Computed values

| Crystal | Space group | System | Method | Remark | Result |
|---|---|---|---|---|---|
| Au2AsPSe8 | #5 | - | vdW-DF2 | doubtful | reciprocal of the direction-averaged inverse hole effective mass 0.588 m0 |
| Cs2VI3F | #71 | +3% [010] uniaxial strain | PET-OMat-S (machine-learned potential) | - | lowest q = 0 optical phonon frequency ν_opt (minus sign if imaginary) -34.85 cm⁻¹ |
| Co2NiSi3P6 | #5 | -1.2% isotropic strain within the (010) plane | PBEsol | - | atomic volume 16.2 A^3/atom |
| BeZn4S5 | I-4m2 | - | HSE06 | - | theoretical bandgap energy 3.76 eV |
| Ta2InC | #194 | - | r2SCAN | without LO-TO splitting | highest Γ-point phonon frequency 659 cm⁻¹ |
| In3YSb2Se6 | #8 | - | LDA | - | lowest q = 0 optical phonon frequency ν_opt (minus sign if imaginary) 46.67 cm⁻¹ |
| InAlTe3 | #11 | - | DD-RSH-CAM | - | theoretical minimum vertical band gap 1.486 eV |
| Rb2PdF5 | #123 | +1.2% isotropic strain within the (100) plane | HSE06 | - | mean density of states in a window of roughly ±0.2 eV centred on E_F 0.057 states/eV per atom; strain energy 1.333 meV atom⁻¹; average in-plane normal stress (+ tensile, − compressive) 0.858 GPa |
| YGa2AlAs4 | #121 | - | PET-OMAD-S (machine-learned potential) | - | stiffness matrix element C44 15.07 GPa; Hill-averaged Poisson ratio 0.385; longitudinal acoustic velocity (polycrystalline average) 4.203 km/s; isotropic aggregate V_S 1.816 km/s; Debye temperature from elastic constants 208.1 K |
| MgHgZnS3 | Imm2 | - | r2SCAN | - | ΔE_f -0.95 eV per atom |
| Ba2LiAuO4 | #123 | - | HSE06 | - | atomic volume 15.9 A^3/atom |
| ScTiB4 | #191 | - | OFR2 | - | mean density of states in a window of roughly ±0.2 eV centred on E_F 0.255 states/eV per atom |
| Be2Ge2BiSb3 | #5 | in the Be2Si2BiSb3 lattice | r2SCAN | doubtful: the gap is so narrow that the bands may be crossed or inverted | theoretical minimum vertical band gap 0.493 eV |
| PbZn4Se2Te3 | #160 | - | r2SCAN | - | reciprocal of the direction-averaged inverse hole effective mass 0.327 m0 |
| CsIrS2 | #166 | - | SOGGA | - | bulk modulus 81 GPa |
| Cd2I3Cl3 | C2 | +2% biaxial strain in the (001) plane | PBEsol | - | lowest q = 0 optical phonon frequency ν_opt (minus sign if imaginary) 20.81 cm⁻¹; average ε_∞ 3.254; long-wavelength index of refraction (isotropic average) 1.804 |